Calculated properties

bare (111)-oriented copper surface, ordered monolayer of the carboxylic acid C12H22O2 (R-COOH → RCOO* + ½ H2, R = undec-10-enyl), 5.21 molecules per nm², 2 per cell by BEEF-vdW on rev-vdW-DF2 geometries (remark: not checked against measurements) -> reaction energy per molecule relative to the uncoated surface and gas-phase molecules (negative = favorable) -0.97 eV, Φ_bare 4.99 eV